Relaxed structures from a DFT study of Pt at the coincidence interface of Cu(111) with Si-terminated 3C-SiC(111)

They can include metastable forms and reference structures, such as a clean host or a free molecule. Learned potentials proposed many of the starting structures, and made any amorphous part.

A periodic cell (C36Cu90PtSi36), relaxed in r2SCAN with the first 31 atoms held:
163
Lattice="8.8487 2.1895 0 -6.3205 6.5684 0 0 0 24.6907" pbc="T T T"
Si -6.311 6.565 21.035
Si -2.102 2.193 21.056
Si 0.854 2.906 21.062
Si 3.801 3.646 21.059
Si -4.214 4.379 21.062
Si -1.255 5.106 21.078
Si 1.691 5.828 21.056
Si -3.354 7.295 21.056
Si -0.404 8.031 21.062
C 4.23 1.941 21.624
C 2.111 4.128 21.624
C 5.064 4.869 21.624
C 1.278 1.195 21.674
C 7.186 2.686 21.674
C -0.829 3.401 21.689
C -2.945 5.589 21.689
C 0.008 6.327 21.689
C 2.941 7.057 21.674
Cu 1.317 2.078 23.549
Cu -1.25 2.238 23.498
Cu 6.401 2.279 23.549
Cu -0.014 4.308 23.487
Cu -2.566 4.429 23.487
Cu -3.741 6.535 23.498
Cu 1.226 6.544 23.498
Cu -6.311 6.565 23.499
Cu -1.185 6.579 23.487
Cu 3.686 6.581 23.549
Cu 3.895 2.175 23.578
Cu 2.481 4.3 23.578
Cu 5.029 4.463 23.578
Cu 0.001 1.447 0.898
Cu 2.566 1.451 0.905
Cu 5.109 1.452 0.898
Cu -1.27 3.645 0.876
Cu 1.263 3.611 0.899
Cu 3.808 3.642 0.914
Cu 6.328 3.659 0.907
Cu -5.033 5.849 0.896
Cu -2.494 5.849 0.872
Cu 0.026 5.807 0.873
Cu 2.536 5.812 0.905
Cu 5.059 5.86 0.9
Cu 1.295 8.009 0.896
Cu -1.233 5.095 2.949
Cu 0.041 7.279 2.949
Cu 1.297 0.72 2.955
Cu -2.506 2.915 2.962
Cu 0.017 2.902 2.96
Cu 2.555 2.899 2.966
Cu 5.089 2.909 2.965
Cu 7.612 2.908 2.957
Cu -3.756 5.11 2.95
Cu 1.29 5.084 2.954
Cu 3.82 5.098 2.963
Cu -2.482 7.288 2.953
Cu 2.562 7.286 2.951
Cu -1.235 2.175 5.025
Cu 1.3 2.165 5.021
Cu 3.839 2.171 5.017
Cu 6.359 2.175 5.01
Cu 2.566 4.343 5.01
Cu -2.486 4.368 5.026
Cu 0.038 4.354 5.028
Cu 5.089 4.365 5.023
Cu 1.308 6.539 5.002
Cu -6.278 6.553 5.001
Cu -3.733 6.56 5.004
Cu -1.209 6.55 5.02
Cu 3.839 6.551 5
Cu -4.968 5.834 7.016
Cu 2.585 5.768 7.025
Cu 1.295 8.01 7.022
Cu 0.04 1.436 7.065
Cu 2.594 1.442 7.076
Cu 5.112 1.442 7.085
Cu -1.219 3.626 7.105
Cu 1.313 3.602 7.093
Cu 3.844 3.616 7.095
Cu 6.354 3.635 7.085
Cu -2.452 5.824 7.09
Cu 0.061 5.8 7.089
Cu 5.106 5.818 7.088
Cu 1.35 0.744 9.112
Cu 7.615 2.913 9.115
Cu -3.674 5.102 9.138
Cu 0.039 7.256 9.139
Pt 2.609 7.26 9.092
Cu -2.479 2.897 9.169
Cu 0.049 2.88 9.157
Cu 2.605 2.878 9.181
Cu 5.117 2.893 9.182
Cu 1.322 5.019 9.159
Cu 3.878 5.032 9.17
Cu -1.19 5.075 9.183
Cu -2.438 7.287 9.163
Cu -1.249 2.126 11.21
Cu 6.384 2.09 11.221
Cu 1.291 2.187 11.234
Cu -6.255 6.545 11.156
Cu 1.397 6.475 11.212
Cu -3.716 6.608 11.194
Cu 3.946 6.561 11.21
Cu 0.065 4.325 11.291
Cu 2.629 4.34 11.339
Cu -2.438 4.379 11.275
Cu -1.166 6.518 11.282
Cu 3.861 2.156 11.366
Cu 5.143 4.333 11.352
Si -1.262 5.111 13.441
Si 0.001 0.014 13.458
Si 2.937 0.741 13.456
Si 0.839 2.944 13.459
Si 3.799 3.655 13.473
Si -4.195 4.383 13.453
Si 6.745 4.368 13.456
Si 1.692 5.846 13.458
Si -0.426 8.008 13.459
C 1.26 1.234 14.116
C 4.214 1.946 14.114
C 7.159 2.667 14.114
C -0.848 3.409 14.115
C 2.112 4.145 14.12
C 5.065 4.869 14.117
C -2.944 5.606 14.113
C 0.002 6.316 14.125
C 2.961 7.063 14.105
Si 1.266 1.225 16.007
Si 4.215 1.947 16.016
Si 7.164 2.672 16.006
Si -0.841 3.407 16.011
Si 2.114 4.14 16.017
Si 5.063 4.865 16.016
Si -2.944 5.6 16.009
Si 0.003 6.322 16.014
Si 2.958 7.058 16.001
C -0.421 1.702 16.631
C 2.532 2.435 16.638
C 5.482 3.162 16.637
C -2.525 3.897 16.639
C 0.425 4.62 16.642
C 3.378 5.357 16.636
C -4.63 6.088 16.629
C -1.68 6.813 16.641
C 1.271 7.539 16.631
Si -0.417 1.702 18.523
Si 2.535 2.431 18.534
Si 5.484 3.163 18.533
Si -2.524 3.895 18.537
Si 0.426 4.617 18.538
Si 3.376 5.352 18.532
Si -4.628 6.082 18.522
Si -1.676 6.812 18.538
Si 1.271 7.539 18.523
C 3.799 3.649 19.147
C -6.314 6.567 19.143
C -2.096 2.191 19.152
C 0.846 2.91 19.156
C -4.212 4.385 19.155
C -1.257 5.108 19.17
C 1.688 5.84 19.153
C -3.365 7.292 19.153
C -0.407 8.028 19.155

A periodic cell (C36Cu90PtSi36), relaxed in r2SCAN with the first 31 atoms held:
163
Lattice="8.8487 2.1895 0 -6.3205 6.5684 0 0 0 24.6907" pbc="T T T"
Si -6.311 6.565 21.035
Si -2.102 2.193 21.056
Si 0.854 2.906 21.062
Si 3.801 3.646 21.059
Si -4.214 4.379 21.062
Si -1.255 5.106 21.078
Si 1.691 5.828 21.056
Si -3.354 7.295 21.056
Si -0.404 8.031 21.062
C 4.23 1.941 21.624
C 2.111 4.128 21.624
C 5.064 4.869 21.624
C 1.278 1.195 21.674
C 7.186 2.686 21.674
C -0.829 3.401 21.689
C -2.945 5.589 21.689
C 0.008 6.327 21.689
C 2.941 7.057 21.674
Cu 1.317 2.078 23.549
Cu -1.25 2.238 23.498
Cu 6.401 2.279 23.549
Cu -0.014 4.308 23.487
Cu -2.566 4.429 23.487
Cu -3.741 6.535 23.498
Cu 1.226 6.544 23.498
Cu -6.311 6.565 23.499
Cu -1.185 6.579 23.487
Cu 3.686 6.581 23.549
Cu 3.895 2.175 23.578
Cu 2.481 4.3 23.578
Cu 5.029 4.463 23.578
Cu -0.006 1.454 0.897
Cu 2.56 1.462 0.907
Cu 5.102 1.46 0.902
Cu 1.258 3.621 0.898
Cu -1.277 3.654 0.872
Cu 3.804 3.65 0.915
Cu 6.321 3.667 0.907
Cu 0.02 5.817 0.874
Cu 2.532 5.822 0.906
Cu -5.042 5.857 0.897
Cu -2.501 5.859 0.872
Cu 5.053 5.871 0.899
Cu 1.288 8.017 0.897
Cu 0.005 2.92 2.949
Cu -1.247 5.116 2.942
Cu 1.282 0.737 2.956
Cu -2.519 2.934 2.954
Cu 2.547 2.919 2.966
Cu 5.079 2.924 2.971
Cu 7.599 2.921 2.957
Cu -3.772 5.13 2.953
Cu 1.281 5.103 2.954
Cu 3.811 5.118 2.966
Cu -2.498 7.305 2.959
Cu 0.028 7.294 2.956
Cu 2.548 7.302 2.958
Cu -1.254 2.198 5.007
Cu 1.284 2.195 5.008
Cu 3.822 2.197 5.025
Cu 6.347 2.192 5.021
Cu -2.51 4.396 5.016
Cu 0.019 4.383 5.011
Cu 2.558 4.379 5.014
Cu 5.078 4.389 5.022
Cu -6.298 6.571 5.006
Cu -3.764 6.585 5.015
Cu -1.234 6.574 5.025
Cu 1.291 6.56 5.016
Cu 3.818 6.577 5.011
Cu 0.018 1.442 7.031
Cu 2.566 1.475 7.077
Cu 5.093 1.471 7.097
Cu -1.268 3.672 7.058
Cu 1.313 3.66 7.05
Cu 3.829 3.654 7.1
Cu 6.336 3.654 7.079
Cu -5.022 5.843 7.053
Cu 0.03 5.838 7.088
Cu 2.564 5.833 7.072
Cu 5.075 5.848 7.085
Cu -2.5 5.861 7.09
Cu 1.292 8.016 7.058
Cu 1.321 0.708 9.105
Pt 0.019 2.911 9.147
Cu 7.582 2.881 9.109
Cu -3.758 5.134 9.139
Cu 0.051 7.295 9.144
Cu 2.575 7.293 9.104
Cu -2.559 2.936 9.162
Cu 2.603 2.921 9.183
Cu 5.086 2.932 9.184
Cu 1.322 5.122 9.156
Cu 3.819 5.112 9.173
Cu -1.249 5.152 9.177
Cu -2.467 7.323 9.162
Cu -6.286 6.576 11.124
Cu 6.351 2.133 11.223
Cu -1.311 2.163 11.219
Cu 1.364 6.546 11.192
Cu -3.749 6.641 11.189
Cu 3.888 6.607 11.201
Cu 1.28 2.223 11.269
Cu -2.495 4.42 11.274
Cu 0.009 4.394 11.311
Cu -1.205 6.573 11.279
Cu 3.824 2.203 11.367
Cu 2.573 4.402 11.355
Cu 5.08 4.382 11.356
Si -1.248 5.106 13.433
Si -6.315 6.569 13.448
Si 2.942 0.738 13.453
Si 0.85 2.938 13.476
Si 3.8 3.651 13.476
Si -4.182 4.377 13.45
Si 6.754 4.361 13.455
Si 1.703 5.841 13.453
Si -0.425 8.005 13.457
C 1.263 1.222 14.117
C 4.216 1.942 14.115
C 7.165 2.659 14.111
C -0.841 3.403 14.117
C 2.119 4.143 14.129
C 5.073 4.863 14.114
C -2.932 5.602 14.107
C 0.014 6.315 14.119
C 2.973 7.055 14.103
Si 1.269 1.218 16.008
Si 4.218 1.944 16.016
Si 7.169 2.667 16.004
Si -0.836 3.403 16.012
Si 2.119 4.138 16.022
Si 5.068 4.861 16.015
Si -2.938 5.597 16.006
Si 0.011 6.32 16.011
Si 2.965 7.054 16
C -0.418 1.698 16.631
C 2.534 2.431 16.639
C 5.487 3.158 16.636
C -2.52 3.894 16.638
C 0.429 4.618 16.642
C 3.384 5.354 16.637
C -4.624 6.083 16.628
C -1.674 6.81 16.639
C 1.278 7.536 16.629
Si -0.414 1.7 18.523
Si 2.538 2.429 18.534
Si 5.487 3.161 18.532
Si -2.521 3.893 18.537
Si 0.429 4.616 18.539
Si 3.38 5.35 18.533
Si -4.625 6.08 18.522
Si -1.673 6.81 18.537
Si 1.274 7.537 18.522
C 3.801 3.647 19.146
C -6.311 6.565 19.143
C -2.094 2.189 19.152
C 0.848 2.909 19.156
C -4.209 4.383 19.155
C -1.255 5.106 19.17
C 1.69 5.839 19.153
C -3.362 7.29 19.153
C -0.404 8.026 19.154

A slab (C36Cu91PtSi36, net moment 3.8 μB), relaxed in r2SCAN with the first 31 atoms held:
164
Lattice="8.8487 2.1895 0 -6.3205 6.5684 0 0 0 35.41" pbc="T T F"
Si -2.102 2.193 14.074
Si 0.854 2.906 14.081
Si 3.801 3.646 14.077
Si -4.214 4.379 14.081
Si -1.255 5.105 14.096
Si 1.691 5.828 14.074
Si -6.311 6.565 14.053
Si -3.354 7.295 14.074
Si -0.404 8.031 14.081
C 4.23 1.941 14.643
C 2.111 4.127 14.643
C 5.064 4.869 14.643
C 1.278 1.195 14.693
C 7.186 2.686 14.693
C -0.829 3.401 14.708
C -2.944 5.589 14.708
C 0.008 6.327 14.708
C 2.941 7.057 14.693
Cu -1.25 2.238 16.516
Cu -0.014 4.308 16.505
Cu -2.566 4.429 16.505
Cu -3.741 6.535 16.516
Cu 1.226 6.544 16.516
Cu -6.311 6.565 16.517
Cu -1.185 6.579 16.505
Cu 1.317 2.078 16.568
Cu 3.895 2.175 16.596
Cu 6.401 2.278 16.568
Cu 2.481 4.3 16.596
Cu 5.029 4.463 16.596
Cu 3.686 6.581 16.568
Pt 1.271 7.536 4.769
Si 0.827 2.922 6.414
Si 3.822 3.665 6.42
Si -3.357 7.27 6.414
Si 6.751 4.366 6.525
Si -1.248 5.112 6.522
Si 1.666 5.945 6.524
Si 4.635 6.566 6.525
Si -0.303 7.991 6.524
Si 2.452 8.672 6.525
C 1.24 1.181 6.975
C 4.263 1.931 6.978
C 2.106 4.172 6.978
C -0.832 3.401 7.104
C 5.065 4.862 7.114
C -2.941 5.595 7.104
C 7.165 2.695 7.214
C -0.009 6.304 7.216
C 2.981 7.043 7.213
Si 1.259 1.199 8.959
Si 4.241 1.938 8.964
Si -0.832 3.402 9.018
Si 2.111 4.149 8.964
Si 5.064 4.861 9.022
Si -2.94 5.595 9.018
Si 7.17 2.678 9.078
Si 0.005 6.317 9.081
Si 2.964 7.049 9.078
C 2.536 2.427 9.542
C -0.4 1.703 9.636
C 5.476 3.157 9.642
C -2.518 3.891 9.637
C 0.438 4.608 9.645
C 3.376 5.337 9.642
C -4.622 6.09 9.636
C -1.684 6.816 9.645
C 1.274 7.538 9.677
Si -0.405 1.702 11.541
Si 2.538 2.428 11.514
Si 5.48 3.158 11.55
Si -2.52 3.892 11.548
Si 3.375 5.341 11.55
Si -4.623 6.085 11.541
Si 0.435 4.611 11.554
Si -1.678 6.815 11.554
Si 1.272 7.538 11.563
C 3.795 3.64 12.146
C -2.092 2.187 12.154
C 0.858 2.907 12.155
C -4.211 4.381 12.156
C -1.254 5.107 12.171
C 1.691 5.836 12.166
C -6.309 6.567 12.157
C -3.365 7.297 12.153
C -0.409 8.027 12.169
Cu -0.009 1.449 18.612
Cu 2.555 1.456 18.62
Cu 5.098 1.453 18.613
Cu -1.279 3.648 18.587
Cu 1.255 3.616 18.612
Cu 3.802 3.643 18.628
Cu 6.319 3.659 18.62
Cu 0.018 5.811 18.586
Cu 2.53 5.816 18.62
Cu -5.043 5.852 18.612
Cu -2.505 5.853 18.587
Cu 5.05 5.863 18.613
Cu 1.287 8.01 18.612
Cu 1.27 0.724 20.68
Cu -2.525 2.916 20.676
Cu -0.004 2.907 20.673
Cu 2.532 2.909 20.686
Cu 5.067 2.908 20.688
Cu 7.591 2.907 20.681
Cu -3.783 5.111 20.674
Cu -1.257 5.1 20.661
Cu 1.268 5.092 20.674
Cu 3.801 5.103 20.688
Cu -2.513 7.291 20.675
Cu 0.016 7.281 20.673
Cu 2.539 7.288 20.681
Cu -1.264 2.177 22.739
Cu 1.263 2.176 22.741
Cu 3.796 2.176 22.74
Cu 6.327 2.173 22.741
Cu -2.524 4.369 22.736
Cu 0 4.365 22.736
Cu 2.53 4.366 22.74
Cu 5.061 4.367 22.74
Cu -3.786 6.558 22.739
Cu -1.257 6.554 22.736
Cu 1.269 6.552 22.739
Cu 3.798 6.559 22.741
Cu 2.532 8.744 22.744
Cu -0.002 1.448 24.805
Cu 2.528 1.449 24.804
Cu 5.057 1.447 24.805
Cu -1.265 3.637 24.803
Cu 1.263 3.638 24.804
Cu 3.792 3.637 24.804
Cu 6.32 3.636 24.805
Cu -5.054 5.828 24.805
Cu -2.527 5.828 24.804
Cu 0.001 5.826 24.805
Cu 2.529 5.827 24.806
Cu 5.057 5.827 24.804
Cu 1.265 8.014 24.806
Cu 1.259 0.713 26.861
Cu -2.532 2.901 26.861
Cu -0.004 2.901 26.861
Cu 2.525 2.901 26.862
Cu 5.052 2.9 26.862
Cu 7.58 2.899 26.861
Cu -3.794 5.091 26.861
Cu -1.267 5.089 26.862
Cu 1.262 5.09 26.863
Cu 3.79 5.09 26.862
Cu -2.532 7.279 26.861
Cu -0.004 7.278 26.863
Cu 2.527 7.28 26.862
Cu -1.267 2.169 28.903
Cu 1.26 2.171 28.903
Cu 3.789 2.169 28.904
Cu 6.316 2.168 28.904
Cu -2.531 4.359 28.904
Cu -0.002 4.36 28.904
Cu 2.526 4.359 28.905
Cu 5.054 4.358 28.905
Cu -3.796 6.549 28.902
Cu -1.267 6.548 28.904
Cu 1.262 6.549 28.904
Cu 3.79 6.548 28.904
Cu 2.524 8.738 28.903

A slab (C36Cu91PtSi36, net moment 6.1 μB), relaxed in r2SCAN with the first 31 atoms held:
164
Lattice="8.8487 2.1895 0 -6.3205 6.5684 0 0 0 35.41" pbc="T T F"
Si -2.102 2.193 14.074
Si 0.854 2.906 14.081
Si 3.801 3.646 14.077
Si -4.214 4.379 14.081
Si -1.255 5.105 14.096
Si 1.691 5.828 14.074
Si -6.311 6.565 14.053
Si -3.354 7.295 14.074
Si -0.404 8.031 14.081
C 4.23 1.941 14.643
C 2.111 4.127 14.643
C 5.064 4.869 14.643
C 1.278 1.195 14.693
C 7.186 2.686 14.693
C -0.829 3.401 14.708
C -2.944 5.589 14.708
C 0.008 6.327 14.708
C 2.941 7.057 14.693
Cu -1.25 2.238 16.516
Cu -0.014 4.308 16.505
Cu -2.566 4.429 16.505
Cu -3.741 6.535 16.516
Cu 1.226 6.544 16.516
Cu -6.311 6.565 16.517
Cu -1.185 6.579 16.505
Cu 1.317 2.078 16.568
Cu 3.895 2.175 16.596
Cu 6.401 2.278 16.568
Cu 2.481 4.3 16.596
Cu 5.029 4.463 16.596
Cu 3.686 6.581 16.568
Pt 2.116 4.132 4.774
Si 8.846 2.189 6.449
Si -4.2 4.379 6.439
Si -1.26 5.107 6.438
Si -3.36 7.291 6.438
Si 5.916 1.464 6.453
Si 6.753 4.364 6.453
Si 0.94 3.002 6.567
Si 3.682 3.68 6.57
Si 1.724 5.714 6.567
C 1.275 1.236 7.044
C -0.812 3.404 7.049
C 0.027 6.308 7.049
C 2.948 7.031 7.044
C 4.21 1.962 7.05
C 7.172 2.672 7.094
C 5.045 4.853 7.051
C -2.94 5.592 7.074
C 2.115 4.132 7.424
Si 1.276 1.222 8.997
Si 4.217 1.949 9.003
Si 7.172 2.673 8.996
Si -0.826 3.405 9.002
Si 5.056 4.861 9.004
Si -2.94 5.592 8.982
Si 0.015 6.314 9.002
Si 2.956 7.042 8.997
Si 2.115 4.132 9.207
C -0.411 1.7 9.614
C 5.486 3.16 9.618
C -2.519 3.89 9.605
C -4.628 6.079 9.595
C -1.674 6.808 9.605
C 1.274 7.536 9.614
C 2.543 2.4 9.685
C 0.402 4.625 9.69
C 3.398 5.369 9.685
Si -0.411 1.702 11.529
Si 5.486 3.161 11.537
Si -2.521 3.891 11.538
Si -4.625 6.078 11.524
Si -1.673 6.809 11.538
Si 1.273 7.536 11.529
Si 2.542 2.411 11.572
Si 0.413 4.621 11.577
Si 3.39 5.36 11.572
C -2.092 2.189 12.148
C -6.311 6.565 12.14
C 0.848 2.908 12.166
C 3.803 3.645 12.156
C -4.2 4.389 12.165
C -1.266 5.109 12.18
C 1.689 5.841 12.164
C -3.36 7.277 12.163
C -0.406 8.026 12.151
Cu -0.009 1.449 18.612
Cu 2.555 1.456 18.62
Cu 5.098 1.453 18.613
Cu -1.279 3.648 18.587
Cu 1.255 3.616 18.612
Cu 3.801 3.643 18.628
Cu 6.319 3.659 18.62
Cu 0.018 5.811 18.587
Cu 2.53 5.815 18.62
Cu -5.044 5.851 18.612
Cu -2.505 5.853 18.586
Cu 5.05 5.862 18.614
Cu 1.287 8.01 18.612
Cu 1.269 0.722 20.68
Cu -2.526 2.915 20.676
Cu -0.005 2.905 20.672
Cu 2.531 2.908 20.687
Cu 5.066 2.906 20.688
Cu 7.59 2.906 20.681
Cu -3.784 5.11 20.674
Cu -1.259 5.099 20.66
Cu 1.267 5.091 20.674
Cu 3.799 5.101 20.688
Cu -2.514 7.289 20.674
Cu 0.016 7.28 20.673
Cu 2.538 7.287 20.681
Cu -1.266 2.174 22.739
Cu 1.261 2.174 22.741
Cu 3.794 2.174 22.74
Cu 6.325 2.17 22.741
Cu -2.526 4.367 22.736
Cu -0.002 4.362 22.736
Cu 2.528 4.364 22.74
Cu 5.059 4.365 22.741
Cu 1.267 6.549 22.74
Cu -3.788 6.556 22.739
Cu -1.259 6.552 22.736
Cu 3.796 6.556 22.741
Cu 2.53 8.741 22.744
Cu -0.004 1.445 24.805
Cu 2.525 1.445 24.804
Cu 5.054 1.444 24.805
Cu -1.268 3.634 24.803
Cu 1.261 3.634 24.804
Cu 3.789 3.634 24.804
Cu 6.317 3.633 24.805
Cu -5.057 5.825 24.805
Cu -2.529 5.824 24.804
Cu -0.002 5.822 24.805
Cu 2.527 5.824 24.806
Cu 5.054 5.824 24.804
Cu 1.262 8.011 24.806
Cu 1.256 0.709 26.861
Cu -2.535 2.897 26.861
Cu -0.008 2.897 26.861
Cu 2.522 2.897 26.862
Cu 5.049 2.896 26.862
Cu 7.577 2.895 26.861
Cu -3.797 5.087 26.861
Cu -1.27 5.085 26.862
Cu 1.259 5.086 26.863
Cu 3.787 5.086 26.863
Cu -2.535 7.275 26.861
Cu -0.007 7.274 26.863
Cu 2.524 7.276 26.862
Cu -1.271 2.164 28.903
Cu 1.257 2.166 28.903
Cu 3.785 2.165 28.904
Cu 6.313 2.164 28.904
Cu -2.534 4.354 28.904
Cu -0.006 4.355 28.904
Cu 2.523 4.355 28.905
Cu 5.05 4.354 28.905
Cu -3.8 6.544 28.902
Cu -1.271 6.544 28.904
Cu 1.258 6.544 28.904
Cu 3.787 6.544 28.904
Cu 2.521 8.733 28.903

A slab (C36Cu90PtSi36, net moment 6.5 μB), relaxed in r2SCAN with the first 31 atoms held:
163
Lattice="8.8487 2.1895 0 -6.3205 6.5684 0 0 0 35.41" pbc="T T F"
Si -2.102 2.193 14.074
Si 0.854 2.906 14.081
Si 3.801 3.646 14.077
Si -4.214 4.379 14.081
Si -1.255 5.105 14.096
Si 1.691 5.828 14.074
Si -6.311 6.565 14.053
Si -3.354 7.295 14.074
Si -0.404 8.031 14.081
C 4.23 1.941 14.643
C 2.111 4.127 14.643
C 5.064 4.869 14.643
C 1.278 1.195 14.693
C 7.186 2.686 14.693
C -0.829 3.401 14.708
C -2.944 5.589 14.708
C 0.008 6.327 14.708
C 2.941 7.057 14.693
Cu -1.25 2.238 16.516
Cu -0.014 4.308 16.505
Cu -2.566 4.429 16.505
Cu -3.741 6.535 16.516
Cu 1.226 6.544 16.516
Cu -6.311 6.565 16.517
Cu -1.185 6.579 16.505
Cu 1.317 2.078 16.568
Cu 3.895 2.175 16.596
Cu 6.401 2.278 16.568
Cu 2.481 4.3 16.596
Cu 5.029 4.463 16.596
Cu 3.686 6.581 16.568
Si -2.099 2.188 6.505
Si 0.851 2.918 6.506
Si 3.801 3.646 6.503
Si -4.202 4.375 6.506
Si -1.255 5.105 6.501
Si 1.694 5.833 6.505
Si -6.311 6.565 6.502
Si -3.36 7.295 6.505
Si -0.414 8.023 6.505
C 1.273 1.213 7.109
C 4.223 1.943 7.118
C 7.172 2.673 7.11
C -0.834 3.403 7.114
C 2.116 4.132 7.118
C 5.065 4.862 7.118
C -2.94 5.592 7.114
C 0.009 6.321 7.114
C 2.959 7.051 7.109
Si 1.274 1.213 9.018
Si 4.223 1.943 9.024
Si 7.171 2.673 9.018
Si -0.835 3.403 9.023
Si 2.115 4.132 9.024
Si 5.065 4.863 9.024
Si -2.939 5.593 9.023
Si 0.009 6.321 9.023
Si 2.959 7.051 9.018
C -0.412 1.699 9.636
C 2.536 2.427 9.643
C 5.489 3.159 9.643
C -2.519 3.891 9.647
C 0.429 4.618 9.647
C 3.378 5.35 9.643
C -4.627 6.079 9.636
C -1.675 6.807 9.647
C 1.274 7.538 9.636
Si -0.412 1.7 11.539
Si 2.538 2.428 11.547
Si 5.488 3.161 11.547
Si 3.378 5.349 11.547
Si -4.625 6.078 11.538
Si 1.272 7.538 11.538
Si -2.521 3.892 11.553
Si 0.429 4.616 11.553
Si -1.673 6.808 11.553
C -2.092 2.188 12.164
C 0.85 2.909 12.166
C 3.801 3.646 12.157
C -4.21 4.381 12.166
C -1.255 5.105 12.182
C 1.69 5.839 12.164
C -6.311 6.565 12.155
C -3.363 7.289 12.164
C -0.405 8.026 12.166
Cu -0.008 1.45 18.613
Cu 2.555 1.456 18.62
Cu 5.098 1.454 18.613
Cu -1.278 3.648 18.587
Cu 1.256 3.616 18.613
Cu 3.802 3.644 18.628
Cu 6.32 3.659 18.621
Cu 0.018 5.812 18.587
Cu 2.53 5.816 18.621
Cu -5.043 5.851 18.613
Cu -2.505 5.853 18.587
Cu 5.051 5.862 18.614
Cu 1.287 8.01 18.613
Cu 1.27 0.724 20.68
Cu -2.527 2.916 20.676
Cu -0.005 2.907 20.672
Cu 2.533 2.908 20.687
Cu 5.067 2.908 20.688
Cu 7.59 2.907 20.681
Cu -3.783 5.111 20.674
Cu -1.258 5.1 20.66
Cu 1.267 5.091 20.674
Cu 3.799 5.102 20.689
Cu -2.513 7.291 20.674
Cu 0.016 7.281 20.673
Cu 2.538 7.288 20.681
Cu -1.266 2.178 22.738
Cu 1.262 2.178 22.741
Cu 3.796 2.177 22.742
Cu 6.325 2.173 22.74
Cu -2.525 4.37 22.737
Cu -0.002 4.365 22.738
Cu 2.529 4.366 22.742
Cu 5.06 4.368 22.742
Cu -3.785 6.559 22.738
Cu -1.259 6.554 22.737
Cu 1.267 6.55 22.738
Cu 3.798 6.558 22.74
Cu 2.531 8.744 22.742
Cu -0.004 1.448 24.799
Cu 2.526 1.448 24.805
Cu 5.055 1.445 24.808
Cu -1.266 3.635 24.806
Cu 1.261 3.637 24.807
Cu 3.79 3.636 24.806
Cu 6.318 3.634 24.805
Cu -5.054 5.826 24.8
Cu -2.529 5.826 24.807
Cu -0.001 5.825 24.808
Cu 2.528 5.825 24.806
Cu 5.056 5.826 24.807
Cu 1.262 8.011 24.8
Cu 1.273 0.72 26.846
Cu 7.564 2.906 26.846
Cu 2.526 7.262 26.846
Cu -2.531 2.9 26.867
Cu -0.006 2.901 26.867
Cu 2.522 2.901 26.864
Cu 5.05 2.896 26.864
Cu -3.794 5.089 26.866
Cu -1.268 5.088 26.866
Cu 1.258 5.088 26.869
Cu 3.791 5.089 26.864
Cu -2.532 7.275 26.867
Cu -0.006 7.276 26.867
Cu -1.287 2.193 28.934
Cu 1.276 2.195 28.933
Cu 3.79 2.172 28.907
Cu 6.285 2.168 28.933
Cu -2.531 4.36 28.909
Cu -0.007 4.358 28.909
Cu 2.527 4.354 28.908
Cu 5.048 4.357 28.908
Cu -1.267 6.545 28.909
Cu 1.247 6.519 28.934
Cu 3.803 6.52 28.933
Cu -3.766 6.551 28.933
Pt 2.523 8.737 28.956
